Task: estimate the PBEsol result for a sheet of Ge₂WCrTe₆.
Answer: a 6.788 Å, nearest-neighbor distance averaged over all atoms 2.598 Å, thickness between the outermost atoms 3.430 Å, shortest W nearest-neighbour distance 2.748 Å and largest W–ligand distance in the first coordination shell 2.748 Å

Task: estimate the LDA result for TiMoN₂ [#166].
Answer: DOS within ~0.2 eV of E_F 0.562 states/eV per atom and average electron speed at the Fermi level 5.283 10⁵ m/s

Task: estimate the PBE result for Fe7Co5Ni2 [Cmmm].
Answer: largest Ni–ligand distance in the first coordination shell 2.481 Å

Task: estimate the PBEsol result for Y₂GeMoS₈ [#119] (-1% biaxial strain in the (001) plane).
Answer: computed E_gap 0.68 eV

Q: What does HSE06@PBE give for a sheet of germanium monosulfide (-0.5% biaxial strain in its plane)?
A: The computed lowest direct band-gap energy E_dir is 2.562 eV.

Task: estimate the GW (G₀W₀@PBE) result for CdI2-type magnesium bromide (+1% biaxial strain in the (0001) plane).
Answer: computed E_gap 6.30 eV
In the lab, unstrained MgBr2 (P-3m1) shows a band gap of 8.2 eV.

Q: What does PBEsol give for wurtzite magnesium telluride (+0.5% biaxial strain in the (0001) plane)?
A: The electron band mass is 0.16 m0.

Q: What does PET-OMat-S (machine-learned potential) give for InGa₂As₂Sb [#119] (+1.2% shear strain between [110] and [001])?
A: The lowest zone-centre optic mode frequency (negative when imaginary) is 54.03 cm⁻¹.

Task: estimate the r²SCAN+D3(BJ) result for ordered PtS₀.₂₅SeTe₀.₇₅ [#8] (+3.6% biaxial strain in the (001) plane, other dimensions held).
Answer: energy relative to the unstrained structure 23.05 meV/atom and average in-plane stress (tensile positive) 4.225 GPa

Q: What does r²SCAN+D3(BJ) give for BiTeCl [P63mc] (remark: without LO-TO splitting)?
A: The top zone-centre optical mode is 196 cm⁻¹.

Q: What does rev-vdW-DF2 give for AlBP₂ [#12]?
A: The shortest B nearest-neighbour distance is 1.931 Å and the largest B–ligand distance in the first coordination shell is 2.195 Å.

Q: What does CHGNet 0.3.0 (machine-learned potential) give for cubic boron antimonide?
A: The V/N is 18.4 Å3/atom.